Calculated properties

| Compound | Symmetry | System | Method | Calculated band gap Eg [eV] |
|---|---|---|---|---|
| SrMgCr2O8 | I-4m2, tetragonal | - | PBEsol | 2.3 |
| NbPdSi | Pnma, orthorhombic | under biaxial strain of -1% in the (001) plane | HSE06 | 0.0 |